DFT (PBEsol) predicts that CdNa2SiSeS3 (No. 8) has an enthalpy of mixing ΔH_mix from the I-42m end members Na2CdSiSe4 and Na2CdSiS4 of 2.655 meV per atom and a hole effective mass (harmonic mean over directions) of 0.908 m0.
DFT (PBEsol) predicts that Na2CdSiSe2S2 (C2) has an enthalpy of mixing ΔH_mix from the I-42m end members Na2CdSiSe4 and Na2CdSiS4 of 2.642 meV per atom and a hole effective mass (harmonic mean over directions) of 0.775 m0.